Task: estimate the BEEF-vdW, on RPBE's structures result for Li2Pd5Si(001) (Cmcm, no. 63) (slab: large).
Answer: H adsorption energy (BEEF-vdW) -0.37 eV, S adsorption energy (BEEF-vdW) -1.70 eV and BEEF-vdW adsorption energy of H relative to that of S 1.34 eV

Q: What does BEEF-vdW, on RPBE's structures give for TiGeTe4(010) (Cmc21, no. 36)?
A: The H adsorption energy (BEEF-vdW) is 0.94 eV.

Q: What does BEEF-vdW, on RPBE's structures give for Pd6PtIn(112) (C2/m, no. 12)?
A: The H adsorption energy (BEEF-vdW) is -0.40 eV, the O adsorption energy (BEEF-vdW) is 1.19 eV and the BEEF-vdW adsorption energy of H relative to that of O is -1.60 eV.

Q: What does BEEF-vdW, on RPBE's structures give for AlRu2O6(10-10) (P321, no. 150)?
A: The H adsorption energy (BEEF-vdW) is -1.29 eV, the S adsorption energy (BEEF-vdW) is -0.15 eV and the BEEF-vdW adsorption energy of H relative to that of S is -1.14 eV.

Task: estimate the BEEF-vdW, on RPBE's structures result for CaNi4Ga8(100) (I4/mmm, no. 139).
Answer: H adsorption energy (BEEF-vdW) 0.03 eV, BEEF-vdW-computed energy of adsorption for CO -0.82 eV and BEEF-vdW adsorption energy of H relative to that of CO 0.86 eV

Task: estimate the BEEF-vdW, on RPBE's structures result for TaMo2Be2(110) (P4/mbm, no. 127).
Answer: H adsorption energy (BEEF-vdW) -0.89 eV

Task: estimate the BEEF-vdW, on RPBE's structures result for the (11-21) surface of SrAu5 (P6/mmm).
Answer: H adsorption energy (BEEF-vdW) 0.10 eV, BEEF-vdW-computed energy of adsorption for OOH 2.32 eV and BEEF-vdW adsorption energy of H relative to that of OOH -2.22 eV

Q: What does BEEF-vdW, on RPBE's structures give for Pr4Al3Si(001) (Pmm2, no. 25)?
A: The H adsorption energy (BEEF-vdW) is -0.36 eV, the S adsorption energy (BEEF-vdW) is -3.09 eV and the BEEF-vdW adsorption energy of H relative to that of S is 2.72 eV.

Task: estimate the BEEF-vdW, on RPBE's structures result for V2Mn3Ga(010) (Cmmm, no. 65) (remark: relaxed again to a volume 8% smaller than its try's).
Answer: H adsorption energy (BEEF-vdW) -0.72 eV, N adsorption energy (BEEF-vdW) -1.92 eV and BEEF-vdW adsorption energy of H relative to that of N 1.20 eV

Q: What does BEEF-vdW, on RPBE's structures give for the (0001) surface of Ta2AlC MAX phase (P63/mmc)?
A: The H adsorption energy (BEEF-vdW) is -1.07 eV.

Task: estimate the BEEF-vdW, on RPBE's structures result for the (010) surface of Ti4GeSi7 (P-1).
Answer: H adsorption energy (BEEF-vdW) -0.13 eV, S adsorption energy (BEEF-vdW) -1.72 eV and BEEF-vdW adsorption energy of H relative to that of S 1.59 eV

Q: What does BEEF-vdW, on RPBE's structures give for NbGaGe(110) (Fdd2, no. 43) (slab: large)?
A: The H adsorption energy (BEEF-vdW) is -0.35 eV.